Computed values

Q: What does DFT (r2SCAN) give for Ba3Bi2WO9 [#165]?
A: The m_h* (ab plane) is 0.32 m₀ and the c-axis hole effective mass is 1.4 m₀.

Task: estimate the hybrid DFT (HSE06) result for K5EuMo4O16 [#10].
Answer: calculated bandgap 3.2 eV

Task: estimate the DFT (r2SCAN) result for Ca3Ag4 [#148].
Answer: Ca-site V_zz -0.85 ×10²¹ V/m², Ca quadrupolar asymmetry parameter η_Q 0.62, magnitude of e²qQ/h at the Ca site 0.835 MHz and highest nuclear quadrupole resonance frequency of calcium 0.172 MHz

Task: estimate the r2SCAN shifted to the HSE06 gap result for LaEuGe2O7 [C2].
Answer: absorption threshold for vertical transitions at α = 1 μm⁻¹ 3.81 eV, calculated absorption onset relative to the band gap 0.06 eV, absorption threshold for vertical transitions at α = 10 μm⁻¹ 3.85 eV, 589 nm absorption coefficient due to k-conserving transitions 0.00 per μm and theoretical maximum power conversion efficiency of a 0.5 μm thick solar cell from direct absorption 0.2 %

Task: estimate the r2SCAN+rVV10 result for C10H11CdNO8 [#2].
Answer: C24 -5.8 GPa, C25 -1.7 GPa, C26 13.9 GPa, C34 0.4 GPa, C35 5.8 GPa and C36 1.3 GPa

Task: estimate the DFT (r2SCAN) result for tetragonal BaNi2As2.
Answer: interband contribution to ε_2 at 0.5 eV 40, interband contribution to ε_2 at 0.75 eV 22, interband contribution to ε_2 at 1 eV 12, interband contribution to ε_2 at 1.25 eV 8.3, interband contribution to ε_2 at 1.5 eV 8.7 and interband contribution to ε_2 at 2 eV 8.3

Q: What does DFT (r2SCAN) give for ScHfCu2Al4 [#38]?
A: The Sc-site V_zz is -0.73 ×10²¹ V/m², the Sc quadrupolar asymmetry parameter η_Q is 0.63, the magnitude of e²qQ/h at the Sc site is 3.87 MHz, the highest nuclear quadrupole resonance frequency of scandium is 0.795 MHz, the Hf-site V_zz is -8.44 ×10²¹ V/m² and the Hf quadrupolar asymmetry parameter η_Q is 0.62.

Q: What does DFT (r2SCAN) give for Sc4C2BiSb [#187]?
A: The interband contribution to ε_2 at 0.5 eV is 28, the interband contribution to ε_2 at 0.75 eV is 46, the interband contribution to ε_2 at 1 eV is 22, the interband contribution to ε_2 at 1.25 eV is 27, the interband contribution to ε_2 at 1.5 eV is 12 and the interband contribution to ε_2 at 2 eV is 14.

Q: What does r2SCAN+rVV10 give for Y6AgTe5 [#12]?
A: The C11 is 103 GPa, the C12 is 31.2 GPa, the C13 is 45.9 GPa, the C22 is 104 GPa, the C23 is 46.5 GPa and the C33 is 86.0 GPa.

Q: What does DFT (r2SCAN) give for ScHfRhPd [F-43m]?
A: The R(450 nm) is 26 %, the R(550 nm) is 40 %, the R(633 nm) is 56 % and the R(650 nm) is 59 %.

Q: What does r2SCAN+rVV10 give for Cs3RbAg2P2 [#6]?
A: The mean atoms-in-molecules (AIM) charge on Cs is 0.69 e, the mean atoms-in-molecules (AIM) charge on Rb is 0.74 e, the mean atoms-in-molecules (AIM) charge on Ag is -0.20 e and the mean atoms-in-molecules (AIM) charge on P is -1.21 e.

Q: What does DFT (r2SCAN) give for Ca3Mg2Au3 [#193]?
A: The Ca-site V_zz is -1.21 ×10²¹ V/m², the Ca quadrupolar asymmetry parameter η_Q is 0.63, the magnitude of e²qQ/h at the Ca site is 1.19 MHz, the highest nuclear quadrupole resonance frequency of calcium is 0.245 MHz, the Mg-site V_zz is -0.49 ×10²¹ V/m² and the Mg quadrupolar asymmetry parameter η_Q is 0.00.